Calculated properties

GGA-PBEsol gives Pd<sub>2</sub>MgCaSi<sub>2</sub> in P-3m1 a resistivity times mean free path, ρλ (in the basal plane) of 8.713 10⁻¹⁶ Ω m², a resistivity times mean free path, ρλ (along c) of 31.88 10⁻¹⁶ Ω m², a Poisson's ratio (Hill average) of 0.292, a longitudinal speed of sound in a polycrystal of 5.242 km/s, a transverse speed of sound in a polycrystal of 2.840 km/s and an elastic Debye temperature of 361.5 K.
r2SCAN+D3(BJ) gives fcc Ir in Fm-3m (+0.8% biaxial strain in the (111) plane) a resistivity times mean free path, ρλ (in the basal plane) of 3.709 10⁻¹⁶ Ω m², a resistivity times mean free path, ρλ (along c) of 3.808 10⁻¹⁶ Ω m², an energy relative to the unstrained cell of 4.600 meV/atom and a mean in-plane stress, positive in tension of 6.429 GPa.
GGA-PBEsol gives CaZrIr in P4/nmm a resistivity times mean free path, ρλ (in the basal plane) of 10.08 10⁻¹⁶ Ω m², a resistivity times mean free path, ρλ (along c) of 37.20 10⁻¹⁶ Ω m², a Poisson's ratio (Hill average) of 0.385, a longitudinal speed of sound in a polycrystal of 3.669 km/s, a transverse speed of sound in a polycrystal of 1.588 km/s and an elastic Debye temperature of 185.0 K.
r²SCAN gives face-centered cubic gold (ε = +3% along [001], all other strain components zero) a resistivity times mean free path, ρλ (in the basal plane) of 8.712 10⁻¹⁶ Ω m², a resistivity times mean free path, ρλ (along c) of 8.570 10⁻¹⁶ Ω m², an energy relative to the unstrained cell of 7.023 meV/atom and a uniaxial stress, positive in tension of 4.411 GPa.
GGA-PBEsol predicts that AlIn<sub>2</sub>La<sub>3</sub> in P-3m1 has a resistivity times mean free path, ρλ (in the basal plane) of 31.12 10⁻¹⁶ Ω m², a resistivity times mean free path, ρλ (along c) of 31.72 10⁻¹⁶ Ω m², a Poisson's ratio (Hill average) of 0.307, a longitudinal speed of sound in a polycrystal of 3.650 km/s, a transverse speed of sound in a polycrystal of 1.927 km/s and an elastic Debye temperature of 209.7 K.
GGA-PBEsol predicts that MoNi2Al in P4/mmm has a resistivity times mean free path, ρλ (in the basal plane) of 5.869 10⁻¹⁶ Ω m², a resistivity times mean free path, ρλ (along c) of 10.46 10⁻¹⁶ Ω m², a Poisson's ratio (Hill average) of 0.301, a longitudinal speed of sound in a polycrystal of 6.502 km/s, a transverse speed of sound in a polycrystal of 3.472 km/s and an elastic Debye temperature of 501.9 K.
r²SCAN gives AgPd<sub>2</sub>W in P4/mmm a resistivity times mean free path, ρλ (in the basal plane) of 9.140 10⁻¹⁶ Ω m² and a resistivity times mean free path, ρλ (along c) of 11.05 10⁻¹⁶ Ω m².
r²SCAN gives PdLaP in P-6m2 a resistivity times mean free path, ρλ (in the basal plane) of 45.87 10⁻¹⁶ Ω m² and a resistivity times mean free path, ρλ (along c) of 42.09 10⁻¹⁶ Ω m².
r²SCAN gives La2PTe in R-3m a resistivity times mean free path, ρλ (in the basal plane) of 20.06 10⁻¹⁶ Ω m² and a resistivity times mean free path, ρλ (along c) of 37.87 10⁻¹⁶ Ω m².
BLYP gives body-centered tetragonal indium (ε = +2% along [001], all other strain components zero) a resistivity times mean free path, ρλ (in the basal plane) of 8.938 10⁻¹⁶ Ω m² and a resistivity times mean free path, ρλ (along c) of 9.415 10⁻¹⁶ Ω m².
r²SCAN predicts that NbAu2 in I4/mmm has a resistivity times mean free path, ρλ (in the basal plane) of 13.16 10⁻¹⁶ Ω m² and a resistivity times mean free path, ρλ (along c) of 13.35 10⁻¹⁶ Ω m².
GGA-PBEsol predicts that Cu<sub>5</sub>Rh in R32 has a resistivity times mean free path, ρλ (in the basal plane) of 10.30 10⁻¹⁶ Ω m², a resistivity times mean free path, ρλ (along c) of 11.39 10⁻¹⁶ Ω m², a Poisson's ratio (Hill average) of 0.355, a longitudinal speed of sound in a polycrystal of 5.172 km/s, a transverse speed of sound in a polycrystal of 2.452 km/s and an elastic Debye temperature of 360.6 K.
GGA-PBEsol predicts that NiIn in P6/mmm (on the lattice of CuIn) has a resistivity times mean free path, ρλ (in the basal plane) of 36.09 10⁻¹⁶ Ω m² and a resistivity times mean free path, ρλ (along c) of 6.250 10⁻¹⁶ Ω m².
WC predicts that bcc lithium metal (ε = +2.4% along [001], all other strain components zero) has a resistivity times mean free path, ρλ (in the basal plane) of 9.799 10⁻¹⁶ Ω m² and a resistivity times mean free path, ρλ (along c) of 9.806 10⁻¹⁶ Ω m².
GGA-PBEsol gives MgSc2Cd in P4/mmm (on the lattice of MgSc2In) a resistivity times mean free path, ρλ (in the basal plane) of 12.50 10⁻¹⁶ Ω m² and a resistivity times mean free path, ρλ (along c) of 11.92 10⁻¹⁶ Ω m².
GGA-PBEsol gives WTaMoRu in P4mm (on the lattice of TiTaMoRu) a resistivity times mean free path, ρλ (in the basal plane) of 11.75 10⁻¹⁶ Ω m² and a resistivity times mean free path, ρλ (along c) of 14.12 10⁻¹⁶ Ω m².
GGA-PBEsol gives VAg3Cu2 in P4/mmm (remark: not the ground state; doubtful) a resistivity times mean free path, ρλ (in the basal plane) of 8.418 10⁻¹⁶ Ω m², a resistivity times mean free path, ρλ (along c) of 14.22 10⁻¹⁶ Ω m², a Poisson's ratio (Hill average) of 0.345, a longitudinal speed of sound in a polycrystal of 4.720 km/s, a transverse speed of sound in a polycrystal of 2.297 km/s and an elastic Debye temperature of 316.7 K.
GGA-PBEsol gives Au<sub>5</sub>Ta in P-62m a resistivity times mean free path, ρλ (in the basal plane) of 16.26 10⁻¹⁶ Ω m², a resistivity times mean free path, ρλ (along c) of 17.53 10⁻¹⁶ Ω m², a Poisson's ratio (Hill average) of 0.371, a longitudinal speed of sound in a polycrystal of 3.769 km/s, a transverse speed of sound in a polycrystal of 1.709 km/s and an elastic Debye temperature of 223.5 K.
GGA-PBEsol gives SnCu<sub>2</sub>Ba in R-3m a resistivity times mean free path, ρλ (in the basal plane) of 15.50 10⁻¹⁶ Ω m², a resistivity times mean free path, ρλ (along c) of 35.86 10⁻¹⁶ Ω m², a Poisson's ratio (Hill average) of 0.300, a longitudinal speed of sound in a polycrystal of 3.588 km/s, a transverse speed of sound in a polycrystal of 1.917 km/s and an elastic Debye temperature of 221.0 K.
r²SCAN gives PdAg in P-6m2 a resistivity times mean free path, ρλ (in the basal plane) of 8.164 10⁻¹⁶ Ω m² and a resistivity times mean free path, ρλ (along c) of 13.10 10⁻¹⁶ Ω m².
r²SCAN predicts that ZrLaN<sub>2</sub> in R-3m has a resistivity times mean free path, ρλ (in the basal plane) of 13.58 10⁻¹⁶ Ω m² and a resistivity times mean free path, ρλ (along c) of 13.62 10⁻¹⁶ Ω m².
r2SCAN+rVV10 gives HfPdNi in I4mm a resistivity times mean free path, ρλ (in the basal plane) of 8.379 10⁻¹⁶ Ω m² and a resistivity times mean free path, ρλ (along c) of 19.21 10⁻¹⁶ Ω m².
GGA-PBEsol predicts that W<sub>3</sub>Ta<sub>2</sub>Nb in P4/mmm has a resistivity times mean free path, ρλ (in the basal plane) of 6.478 10⁻¹⁶ Ω m², a resistivity times mean free path, ρλ (along c) of 7.504 10⁻¹⁶ Ω m², a Poisson's ratio (Hill average) of 0.356, a longitudinal speed of sound in a polycrystal of 4.681 km/s, a transverse speed of sound in a polycrystal of 2.215 km/s and an elastic Debye temperature of 291.4 K.
GGA-PBEsol gives LaScRu in P4/nmm a resistivity times mean free path, ρλ (in the basal plane) of 20.76 10⁻¹⁶ Ω m², a resistivity times mean free path, ρλ (along c) of 17.20 10⁻¹⁶ Ω m² and a Poisson's ratio (Hill average) of 0.377.